Crystal & Space group & Case & Method & Remark & Result \\
\hline
ordered NbS$_{0.5}$Se$_{0.5}$Te & P3m1 & -0.5% (0001) biaxial strain & SCAN+rVV10 & - & density of states within about 0.4 eV of the Fermi level 0.733 states/eV per atom \\
Pb$_5$Bi$_2$O$_2$ & P4/mmm & - & MS-B86bl & - & density of states within about 0.2 eV of the Fermi level 0.089 states/eV per atom \\
Ta$_4$Pd & I4/m & 10 GPa & r2SCAN & - & density of states within about 0.2 eV of the Fermi level 0.818 states/eV per atom \\
Tl$_5$CuO$_2$Te & P4/mmm & - & r2SCAN & - & density 8.097 g/cm³; mean distance to the nearest neighbour 2.487 Å; lattice constant a 5.357 Å; lattice constant c 8.897 Å; mean distance from the Tl site to its 2 nearest neighbours 2.687 Å \\
Nb$_2$TaVSi$_4$Sb$_4$ & I4mm & keeping the Nb$_2$TaVGe$_4$Sb$_4$ lattice & r2SCAN & - & mean distance to the nearest neighbour 2.716 Å; mean distance from the Si site to its 8 nearest neighbours 2.654 Å \\
Ti6CoPt & I4/mmm & - & PET-OMat-S (machine-learned potential) & without LO-TO splitting & highest zone-center phonon 278 cm⁻¹ \\
AuInS$_2$ & P4$_2$/m & - & LDA & doubtful: it relaxed to a cell whose proportions differ from the given one's by over 8% & hole mass (harmonic mean over directions) 0.729 m_e; shear modulus (Hill average) 5.91 GPa; Young's modulus (Hill average) 16.11 GPa; elastic constant C11 23.96 GPa; elastic constant C12 18.54 GPa \\
Ti$_2$Rh$_2$Co$_2$ZnAl & Imma & - & WC & doubtful: it includes the strain energy of another functional's geometry & energy relative to the P-4m2 order -11.78 meV/atom \\